Crystal	Symmetry	Functional	Result
mercury beryllium telluride Hg2Be9Te9	P3m1, No. 156	r²SCAN	cell volume per atom 24 Å³ per atom
lithium chromium oxide Li2CrO3	Fddd, No. 70	r2SCAN+U	maximum local magnetic moment 1.67 Bohr magnetons; Js 0.00 T; FM stabilisation energy against the most favourable competing order -9 meV per magnetic atom